Computed values

Crystal & Space group & Functional & Result \\
\hline
Nb2CoZn3 & P63/mmc & DFT (r2SCAN) & n(Nb 4d) per atom summed over filled states 4.7; niobium 4d band centre (filled states only, Fermi level at zero) -1.60 eV; n(Co 3d) per atom summed over filled states 7.8; cobalt 3d band centre (filled states only, Fermi level at zero) -2.23 eV; n(Zn 3d) per atom summed over filled states 9.9; zinc 3d band centre (filled states only, Fermi level at zero) -7.32 eV \\
WCrMnGa & No. 216 & DFT (r2SCAN) & n(Ga 4s) per atom summed over filled states 1.1; gallium 4s band centre (filled states only, Fermi level at zero) -8.20 eV; n(Ga 4p) per atom summed over filled states 2.6; gallium 4p band centre (filled states only, Fermi level at zero) -4.12 eV \\
Ni$_3$Cu$_2$Al$_3$ & No. 2 & DFT (r2SCAN) & n(Ni 3d) per atom summed over filled states 9.0; nickel 3d band centre (filled states only, Fermi level at zero) -1.99 eV; n(Cu 3d) per atom summed over filled states 9.7; copper 3d band centre (filled states only, Fermi level at zero) -3.76 eV; n(Al 3p) per atom summed over filled states 2.5; aluminum 3p band centre (filled states only, Fermi level at zero) -4.35 eV \\
BaSr$_2$Ga$_2$Ge$_2$ & No. 71 & DFT (r2SCAN) & n(Ba 5p) per atom summed over filled states 6.0; barium 5p band centre (filled states only, Fermi level at zero) -13.53 eV; n(Ga 4s) per atom summed over filled states 1.2; gallium 4s band centre (filled states only, Fermi level at zero) -6.52 eV; n(Ga 4p) per atom summed over filled states 2.5; gallium 4p band centre (filled states only, Fermi level at zero) -2.61 eV \\
ZnGaAl$_2$ & No. 194 & DFT (r2SCAN) & n(Zn 3d) per atom summed over filled states 9.9; zinc 3d band centre (filled states only, Fermi level at zero) -8.01 eV; n(Ga 4s) per atom summed over filled states 1.1; gallium 4s band centre (filled states only, Fermi level at zero) -5.71 eV; n(Ga 4p) per atom summed over filled states 2.0; gallium 4p band centre (filled states only, Fermi level at zero) -4.67 eV \\
LaZrNi$_{10}$ & No. 47 & DFT (r2SCAN) & n(La 5d) per atom summed over filled states 2.6; lanthanum 5d band centre (filled states only, Fermi level at zero) -2.88 eV; n(La 4f) per atom summed over filled states 0.3; lanthanum 4f band centre (filled states only, Fermi level at zero) -1.87 eV; n(Zr 4d) per atom summed over filled states 3.0; zirconium 4d band centre (filled states only, Fermi level at zero) -2.87 eV \\
Rb2AsP2 & Fmmm & r2SCAN+rVV10 & n(Rb 4p) per atom summed over filled states 6.0; centroid of the occupied Rb 4p PDOS (E$_{VBM}$ = 0) -12.12 eV; n(As 4s) per atom summed over filled states 1.7; centroid of the occupied As 4s PDOS (E$_{VBM}$ = 0) -11.08 eV; n(As 4p) per atom summed over filled states 3.7; centroid of the occupied As 4p PDOS (E$_{VBM}$ = 0) -3.32 eV \\
Ba$_2$PdZnAl$_6$ & No. 166 & DFT (r2SCAN) & n(Ba 5p) per atom summed over filled states 6.0; barium 5p band centre (filled states only, Fermi level at zero) -14.14 eV; n(Pd 4d) per atom summed over filled states 9.4; palladium 4d band centre (filled states only, Fermi level at zero) -4.61 eV; n(Zn 3d) per atom summed over filled states 9.9; zinc 3d band centre (filled states only, Fermi level at zero) -7.54 eV \\
C15H11AgCl3N5O3 & P-1 & r2SCAN+rVV10 & n(N 2p) per atom summed over filled states 2.8; centroid of the occupied N 2p PDOS (E$_{VBM}$ = 0) -5.25 eV; n(H 1s) per atom summed over filled states 0.7; centroid of the occupied H 1s PDOS (E$_{VBM}$ = 0) -6.57 eV; n(Cl 3p) per atom summed over filled states 5.1; centroid of the occupied Cl 3p PDOS (E$_{VBM}$ = 0) -3.77 eV \\
ThWB$_4$ & No. 65 & DFT (r2SCAN) & n(B 2p) per atom summed over filled states 2.4; boron 2p band centre (filled states only, Fermi level at zero) -4.64 eV \\
Ra(IO$_3$)$_2$ & No. 15 & DFT (r2SCAN) & n(I 5p) per atom summed over filled states 2.3; centroid of the occupied I 5p PDOS (E$_{VBM}$ = 0) -4.57 eV; n(O 2p) per atom summed over filled states 5.0; centroid of the occupied O 2p PDOS (E$_{VBM}$ = 0) -1.81 eV \\
HfPtIn & No. 190 & DFT (r2SCAN) & n(In 5p) per atom summed over filled states 2.4; indium 5p band centre (filled states only, Fermi level at zero) -3.38 eV \\
Pb6LaO7Cl & C2/m & r2SCAN+rVV10 & n(Pb 6s) per atom summed over filled states 1.7; centroid of the occupied Pb 6s PDOS (E$_{VBM}$ = 0) -5.84 eV; n(Pb 6p) per atom summed over filled states 1.2; centroid of the occupied Pb 6p PDOS (E$_{VBM}$ = 0) -2.54 eV; n(La 5d) per atom summed over filled states 1.0; centroid of the occupied La 5d PDOS (E$_{VBM}$ = 0) -2.75 eV \\
NaAgF3 & P21/c & DFT (r2SCAN) & n(Ag 4d) per atom summed over filled states 9.3; centroid of the occupied Ag 4d PDOS (E$_{VBM}$ = 0) -2.64 eV; n(F 2p) per atom summed over filled states 5.7; centroid of the occupied F 2p PDOS (E$_{VBM}$ = 0) -3.25 eV \\
BaCuAmSe$_3$ & No. 63 & r2SCAN+rVV10 & n(Ba 5p) per atom summed over filled states 6.0; barium 5p band centre (filled states only, Fermi level at zero) -13.19 eV; n(Cu 3d) per atom summed over filled states 9.7; copper 3d band centre (filled states only, Fermi level at zero) -2.16 eV; n(Am 6d) per atom summed over filled states 2.1; n(Am 5f) per atom summed over filled states 6.5 \\
C$_{17}$H$_{11}$NO & No. 7 & r2SCAN+rVV10 & n(C 2p) per atom summed over filled states 2.7; centroid of the occupied C 2p PDOS (E$_{VBM}$ = 0) -5.31 eV; n(H 1s) per atom summed over filled states 0.7; centroid of the occupied H 1s PDOS (E$_{VBM}$ = 0) -6.45 eV; n(O 2p) per atom summed over filled states 4.2; centroid of the occupied O 2p PDOS (E$_{VBM}$ = 0) -6.18 eV \\
TlAlVF6 & Imma & r2SCAN+U & n(V 3d) per atom summed over filled states 3.4; centroid of the occupied V 3d PDOS (E$_{VBM}$ = 0) -0.72 eV; n(F 2p) per atom summed over filled states 5.7; centroid of the occupied F 2p PDOS (E$_{VBM}$ = 0) -6.65 eV \\
K$_2$NiSb$_2$ & No. 63 & r2SCAN+rVV10 & n(Sb 5p) per atom summed over filled states 3.9; centroid of the occupied Sb 5p PDOS (E$_{VBM}$ = 0) -2.53 eV \\
Zn$_5$In$_2$Te$_8$ & No. 119 & r2SCAN+rVV10 & n(Zn 3d) per atom summed over filled states 10; centroid of the occupied Zn 3d PDOS (E$_{VBM}$ = 0) -6.89 eV; n(In 5s) per atom summed over filled states 1.1; centroid of the occupied In 5s PDOS (E$_{VBM}$ = 0) -6.13 eV; n(In 5p) per atom summed over filled states 1.8; n(Te 5s) per atom summed over filled states 1.8 \\
BaSr$_2$CaRh & No. 123 & DFT (r2SCAN) & n(Ba 5p) per atom summed over filled states 6.0; barium 5p band centre (filled states only, Fermi level at zero) -14.91 eV; n(Rh 4d) per atom summed over filled states 9.1; rhodium 4d band centre (filled states only, Fermi level at zero) -1.63 eV \\
NbWIrPt & No. 47 & DFT (r2SCAN) & n(Nb 4d) per atom summed over filled states 4.2; niobium 4d band centre (filled states only, Fermi level at zero) -3.02 eV; n(W 5d) per atom summed over filled states 4.9; tungsten 5d band centre (filled states only, Fermi level at zero) -2.86 eV; n(Ir 5d) per atom summed over filled states 7.9; iridium 5d band centre (filled states only, Fermi level at zero) -3.48 eV \\
NaPr(SeO4)2 & P-1 & DFT (r2SCAN) & n(Pr 5d) per atom summed over filled states 1.1; centroid of the occupied Pr 5d PDOS (E$_{VBM}$ = 0) -3.12 eV; n(Se 4p) per atom summed over filled states 1.4; centroid of the occupied Se 4p PDOS (E$_{VBM}$ = 0) -5.26 eV; n(O 2p) per atom summed over filled states 4.9; centroid of the occupied O 2p PDOS (E$_{VBM}$ = 0) -2.14 eV \\
ordered Hf$_{0.5}$Ti$_{0.5}$Au$_3$ & No. 12 & DFT (r2SCAN) & n(Hf 5d) per atom summed over filled states 3.1; hafnium 5d band centre (filled states only, Fermi level at zero) -3.32 eV; n(Ti 3d) per atom summed over filled states 2.9; titanium 3d band centre (filled states only, Fermi level at zero) -1.91 eV; n(Au 5d) per atom summed over filled states 9.6; gold 5d band centre (filled states only, Fermi level at zero) -5.02 eV \\
Ce$_2$CdN$_2$Se$_2$ & No. 137 & DFT (r2SCAN) & n(Ce 5d) per atom summed over filled states 1.8; centroid of the occupied Ce 5d PDOS (E$_{VBM}$ = 0) -2.74 eV; n(Ce 4f) per atom summed over filled states 1.0; centroid of the occupied Ce 4f PDOS (E$_{VBM}$ = 0) -1.25 eV; n(Cd 4d) per atom summed over filled states 10; centroid of the occupied Cd 4d PDOS (E$_{VBM}$ = 0) -8.33 eV \\